DFT results

r2SCAN+U predicts that KCe2I6 (space group P-31m) has a volume per atom of 49.9 A^3/atom.

DFT (r2SCAN) predicts that YNiCu2 (space group #63) has a volume per atom of 15.5 A^3/atom.